DFT results

Al$_4$CdMgY$_6$ (space group P4/mmm, tetragonal) (2 + 2 superlattice) was studied in r2SCAN+SOC, where its mean atomic volume equals 24.5 Å³ per atom. Within DFT (r2SCAN), AlAu$_2$ (space group Pnma, orthorhombic) is found to have an electronic density of states near the Fermi level (within about 0.4 eV) of 0.196 states/eV per atom. MnSeS (space group P-3m1) (2 + 2 superlattice) was studied in hybrid DFT (HSE06), where its calculated band gap equals 0.00 eV. Cu$_3$Pt (space group R-3m, rhombohedral) was studied in DFT (r2SCAN), where its ρ$_{calc}$ equals 12.57 g/cm^3, its mean nearest-neighbour distance equals 2.546 Å, its cell length a equals 2.649 Å, its cell length c equals 25.15 Å and its average distance between Cu and its 12 nearest neighbours equals 2.608 Å. Within DFT-PBEsol, GdLuO$_3$ (space group P3m1, trigonal) (1 + 1 superlattice) is found to have a mean atomic volume of 13.2 Å³ per atom. Within DFT (r2SCAN), AsCuGeS (space group R3m, rhombohedral) is found to have a mean atomic volume of 20.0 Å³ per atom. CaLaSe2 (space group P4/mmm) was studied in hybrid DFT (HSE06), where its mean atomic volume equals 27.3 Å³ per atom. Within TASK, BaH$_2$Mg$_2$P$_2$Sr (space group P3m1, trigonal) (2 + 2 superlattice) is found to have a directional harmonic mean hole mass ⟨1/m$_h$*⟩⁻¹ of 0.784 m₀. Within PET-MAD-S 1.6 (machine-learned potential), CuGa$_2$InLa (space group Imm2, orthorhombic) is found to have a formation energy from the elements of -0.56 eV/atom. Within DFT (LDA), AsSeU (space group P4/nmm, tetragonal) (remark: doubtful: it includes the strain energy of another functional's geometry) is found to have a formation energy from the elements of -0.87 eV/atom. Within DFT-PBEsol, CaNa$_2$Sb$_2$Sr (space group P-4m2, tetragonal) (1 + 1 superlattice) is found to have a formation energy from the elements of -0.76 eV/atom. TiNbPt2Si2 (space group Pmc21) (1 + 1 superlattice) was studied in DFT (r2SCAN), where its average distance between Nb and its 15 nearest neighbours equals 2.969 Å. Within DFT (r2SCAN), Ag$_2$PdSr (space group Cmcm, orthorhombic) is found to have a formation energy from the elements of -0.33 eV/atom. BrCeCs$_2$I$_5$ (space group Cm, monoclinic) was studied in DFT (r2SCAN), where its formation energy from the elements equals -1.81 eV/atom. Within hybrid DFT (HSE06), Al$_2$Bi$_2$Sn (space group I4/mmm, tetragonal) is found to have a calculated band gap of 0.00 eV. Within PET-OMat-S (machine-learned potential), Ag$_4$AlLaY$_2$ (space group P4/mmm, tetragonal) (1 + 1 superlattice) is found to have a bulk modulus K of 59 GPa. Within DFT-PBEsol, NbVFe (space group Pmmn) (2 + 2 superlattice) is found to have a ρ$_{calc}$ of 8.225 g/cm^3, a mean nearest-neighbour distance of 2.503 Å, a cell length a of 2.862 Å, a cell length b of 8.967 Å, a cell length c of 6.284 Å and an average distance between V and its 14 nearest neighbours of 2.733 Å. LaCuHgAu (space group Amm2) (1 + 1 superlattice) was studied in DFT (r2SCAN), where its formation energy from the elements equals -0.43 eV/atom. Eu$_2$KO$_4$Rb (space group P2/m, monoclinic) (1 + 1 superlattice) was studied in DFT (r2SCAN), where its maximum local spin moment equals 5.933 μB. Within DFT (r2SCAN), SbTaZr$_2$ (space group P4/mmm, tetragonal) is found to have a mean atomic volume of 21.1 Å³ per atom. Within DFT (r2SCAN), ClPrS (space group P4/nmm, tetragonal) is found to have a magnetization M of 0.67 μB/atom. NbS$_2$Se$_2$Ta (space group Pm, monoclinic) (2 + 2 superlattice) was studied in r2SCAN+D3(BJ), where its average distance between Ta and its 6 nearest neighbours equals 2.528 Å and its average distance between Nb and its 6 nearest neighbours equals 2.535 Å. Within WC, C$_2$CoSc (space group Amm2, orthorhombic) (remark: doubtful: it includes the strain energy of another functional's geometry) is found to have a formation energy from the elements of -0.40 eV/atom. TiGeO4 (space group I41/amd) was studied in MS2 (remark: doubtful), where its directional harmonic mean hole mass ⟨1/m$_h$*⟩⁻¹ equals 1.378 m₀. PuSn$_2$ (space group P6/mmm, hexagonal) was studied in PET-OMat-S (machine-learned potential), where its C11 equals 60.37 GPa, its C12 equals 63.21 GPa, its C13 equals 35.62 GPa, its C33 equals 47.63 GPa, its C44 equals 18.74 GPa and its Γ-point frequency of the computational cell's topmost phonon branch equals 113.8 1/cm. FeNbNi$_2$ (space group P4/mmm, tetragonal) was studied in RPA@PBEsol (remark: doubtful: it includes the strain energy of another functional's geometry), where its formation energy from the elements equals -0.10 eV/atom. GePtSn$_2$Sr (space group I4mm, tetragonal) was studied in HSEsol, where its electronic density of states near the Fermi level (within about 0.4 eV) equals 0.235 states/eV per atom. Y6ZnCdN2 (space group P4/mmm) (1 + 1 superlattice) was studied in hybrid DFT (HSE06), where its calculated band gap equals 0.00 eV. BPdPt (space group Pmn2$_1$, orthorhombic) (1 + 1 superlattice) was studied in MACE-MPA-0 (machine-learned potential) (remark: doubtful: it relaxed to a cell whose proportions differ from the given one's by over 8%), where its bulk modulus K equals 201 GPa. CoFeMgNb (space group P4/mmm, tetragonal) (2 + 2 superlattice) was studied in DFT (LDA), where its electronic density of states near the Fermi level (within about 0.4 eV) equals 0.621 states/eV per atom. Within DFT-PBEsol, N$_2$SrZr (space group R-3m, rhombohedral) (remark: doubtful: the gap is so narrow that the bands may be inverted) is found to have an electron effective mass of 0.22 m₀. Within PET-OMat-S (machine-learned potential), Cr4Ga (space group I4/m) is found to have a polycrystalline shear modulus in the Voigt-Reuss-Hill approximation of 96.39 GPa, a Young's modulus E in the Hill approximation of 248.5 GPa, a C11 of 314.1 GPa, a C12 of 129.4 GPa, a C13 of 138.7 GPa and a C33 of 324.1 GPa.